Task: estimate the r2SCAN result for HfRuPt2 (P4/mmm, tetragonal).
Answer: absorption cross section per unit volume of a small sphere in water from 400 to 700 nm 9.0 μm²/μm³ and absorption cross section per unit volume of a small sphere in water from 700 to 1350 nm 4.8 μm²/μm³

Q: What does r2SCAN give for Mg14AgSn (P4/mmm)?
A: The absorption cross section per unit volume of a small sphere in water from 400 to 700 nm is 6.6 μm²/μm³ and the absorption cross section per unit volume of a small sphere in water from 700 to 1350 nm is 1.4 μm²/μm³.

Task: estimate the r2SCAN result for Ca2ZnAl2 (Immm, orthorhombic).
Answer: absorption cross section per unit volume of a small sphere in water from 400 to 700 nm 18 μm²/μm³ and absorption cross section per unit volume of a small sphere in water from 700 to 1350 nm 3.9 μm²/μm³

Q: What does r2SCAN give for BaMgGaGe2 (I-4m2, tetragonal)?
A: The absorption cross section per unit volume of a small sphere in water from 400 to 700 nm is 10 μm²/μm³ and the absorption cross section per unit volume of a small sphere in water from 700 to 1350 nm is 6.4 μm²/μm³.

Q: What does r2SCAN give for ScPd4Al3 (R-3m, rhombohedral)?
A: The absorption cross section per unit volume of a small sphere in water from 400 to 700 nm is 24 μm²/μm³ and the absorption cross section per unit volume of a small sphere in water from 700 to 1350 nm is 7.2 μm²/μm³.

Task: estimate the r2SCAN result for IrIn4S (Imma).
Answer: absorption cross section per unit volume of a small sphere in water from 400 to 700 nm 14 μm²/μm³ and absorption cross section per unit volume of a small sphere in water from 700 to 1350 nm 7.1 μm²/μm³

Task: estimate the r2SCAN result for Hf4CuGe4 (C2/m, monoclinic).
Answer: absorption cross section per unit volume of a small sphere in water from 400 to 700 nm 13 μm²/μm³ and absorption cross section per unit volume of a small sphere in water from 700 to 1350 nm 4.7 μm²/μm³

Q: What does r2SCAN give for YPt3As (I4mm, tetragonal)?
A: The absorption cross section per unit volume of a small sphere in water from 400 to 700 nm is 15 μm²/μm³ and the absorption cross section per unit volume of a small sphere in water from 700 to 1350 nm is 4.6 μm²/μm³.

Task: estimate the r2SCAN result for Sr2Ni6B (Fm-3m, cubic).
Answer: absorption cross section per unit volume of a small sphere in water from 400 to 700 nm 15 μm²/μm³ and absorption cross section per unit volume of a small sphere in water from 700 to 1350 nm 7.3 μm²/μm³

Q: What does r2SCAN give for NbMn2Ni9 (P4/mmm, tetragonal)?
A: The absorption cross section per unit volume of a small sphere in water from 400 to 700 nm is 9.7 μm²/μm³ and the absorption cross section per unit volume of a small sphere in water from 700 to 1350 nm is 3.6 μm²/μm³.

Q: What does r2SCAN give for Y3Ni7Si4 (C2/m, monoclinic)?
A: The absorption cross section per unit volume of a small sphere in water from 400 to 700 nm is 18 μm²/μm³ and the absorption cross section per unit volume of a small sphere in water from 700 to 1350 nm is 5.6 μm²/μm³.

Q: What does r2SCAN+rVV10 give for La2YSe4 (Cmcm, orthorhombic)?
A: The absorption cross section per unit volume of a small sphere in water from 400 to 700 nm is 3.8 μm²/μm³ and the absorption cross section per unit volume of a small sphere in water from 700 to 1350 nm is 9.1 μm²/μm³.

Q: What does r2SCAN give for La2PdPt2 (Immm, orthorhombic)?
A: The absorption cross section per unit volume of a small sphere in water from 400 to 700 nm is 15 μm²/μm³ and the absorption cross section per unit volume of a small sphere in water from 700 to 1350 nm is 7.4 μm²/μm³.

Task: estimate the r2SCAN result for Ti6Ge2As (P-62m, hexagonal).
Answer: absorption cross section per unit volume of a small sphere in water from 400 to 700 nm 15 μm²/μm³ and absorption cross section per unit volume of a small sphere in water from 700 to 1350 nm 3.9 μm²/μm³

Q: What does r2SCAN give for La2Rh4AuSb3 (P-4m2)?
A: The absorption cross section per unit volume of a small sphere in water from 400 to 700 nm is 18 μm²/μm³ and the absorption cross section per unit volume of a small sphere in water from 700 to 1350 nm is 6.2 μm²/μm³.

Task: estimate the r2SCAN result for Ca2Cu2Zn (Immm, orthorhombic).
Answer: absorption cross section per unit volume of a small sphere in water from 400 to 700 nm 35 μm²/μm³ and absorption cross section per unit volume of a small sphere in water from 700 to 1350 nm 4.7 μm²/μm³

Q: What does r2SCAN give for BaNi2P3 (Cmcm)?
A: The absorption cross section per unit volume of a small sphere in water from 400 to 700 nm is 24 μm²/μm³ and the absorption cross section per unit volume of a small sphere in water from 700 to 1350 nm is 6.4 μm²/μm³.

Task: estimate the r2SCAN result for BaMgPd2Zn2 (P-3m1).
Answer: absorption cross section per unit volume of a small sphere in water from 400 to 700 nm 31 μm²/μm³ and absorption cross section per unit volume of a small sphere in water from 700 to 1350 nm 3.5 μm²/μm³

Q: What does r2SCAN give for TiRu5Ga4 (P4/mmm)?
A: The absorption cross section per unit volume of a small sphere in water from 400 to 700 nm is 11 μm²/μm³ and the absorption cross section per unit volume of a small sphere in water from 700 to 1350 nm is 10 μm²/μm³.

Task: estimate the r2SCAN result for LaCu2 (I4_1/amd, tetragonal).
Answer: absorption cross section per unit volume of a small sphere in water from 400 to 700 nm 26 μm²/μm³ and absorption cross section per unit volume of a small sphere in water from 700 to 1350 nm 4.1 μm²/μm³

Q: What does r2SCAN give for Ni2CuAl3 (P4/mmm, tetragonal)?
A: The absorption cross section per unit volume of a small sphere in water from 400 to 700 nm is 16 μm²/μm³ and the absorption cross section per unit volume of a small sphere in water from 700 to 1350 nm is 8.5 μm²/μm³.

Q: What does r2SCAN give for ZrTi2Ru3 (P4/mmm, tetragonal)?
A: The absorption cross section per unit volume of a small sphere in water from 400 to 700 nm is 7.1 μm²/μm³ and the absorption cross section per unit volume of a small sphere in water from 700 to 1350 nm is 3.4 μm²/μm³.

Q: What does r2SCAN give for ScHf3 (Pmm2, orthorhombic)?
A: The absorption cross section per unit volume of a small sphere in water from 400 to 700 nm is 12 μm²/μm³ and the absorption cross section per unit volume of a small sphere in water from 700 to 1350 nm is 5.4 μm²/μm³.

Task: estimate the r2SCAN result for Ba2Si3 (Cmcm, orthorhombic).
Answer: absorption cross section per unit volume of a small sphere in water from 400 to 700 nm 13 μm²/μm³ and absorption cross section per unit volume of a small sphere in water from 700 to 1350 nm 12 μm²/μm³

Q: What does r2SCAN give for Ni3In2Sn (P6/mmm)?
A: The absorption cross section per unit volume of a small sphere in water from 400 to 700 nm is 21 μm²/μm³ and the absorption cross section per unit volume of a small sphere in water from 700 to 1350 nm is 4.0 μm²/μm³.

Q: What does r2SCAN give for Ag4Zn4In (I4/mmm, tetragonal)?
A: The absorption cross section per unit volume of a small sphere in water from 400 to 700 nm is 12 μm²/μm³ and the absorption cross section per unit volume of a small sphere in water from 700 to 1350 nm is 1.8 μm²/μm³.

Task: estimate the r2SCAN result for WRh2Pt (Amm2, orthorhombic).
Answer: absorption cross section per unit volume of a small sphere in water from 400 to 700 nm 5.8 μm²/μm³ and absorption cross section per unit volume of a small sphere in water from 700 to 1350 nm 2.7 μm²/μm³

Q: What does r2SCAN give for U (Cmcm)?
A: The absorption cross section per unit volume of a small sphere in water from 400 to 700 nm is 7.0 μm²/μm³ and the absorption cross section per unit volume of a small sphere in water from 700 to 1350 nm is 2.2 μm²/μm³.

Task: estimate the r2SCAN+rVV10 result for HfTeSe (P3m1, trigonal).
Answer: absorption cross section per unit volume of a small sphere in water from 400 to 700 nm 19 μm²/μm³ and absorption cross section per unit volume of a small sphere in water from 700 to 1350 nm 1.5 μm²/μm³

Task: estimate the r2SCAN result for Ca2Cu3ZnGe4 (P-4m2, tetragonal).
Answer: absorption cross section per unit volume of a small sphere in water from 400 to 700 nm 20 μm²/μm³ and absorption cross section per unit volume of a small sphere in water from 700 to 1350 nm 7.2 μm²/μm³

Q: What does r2SCAN give for Sr2Ag2Ge (C2/m, monoclinic)?
A: The absorption cross section per unit volume of a small sphere in water from 400 to 700 nm is 31 μm²/μm³ and the absorption cross section per unit volume of a small sphere in water from 700 to 1350 nm is 7.0 μm²/μm³.

Q: What does r2SCAN+rVV10 give for MgBi2 (Cmcm, orthorhombic)?
A: The absorption cross section per unit volume of a small sphere in water from 400 to 700 nm is 13 μm²/μm³ and the absorption cross section per unit volume of a small sphere in water from 700 to 1350 nm is 3.2 μm²/μm³.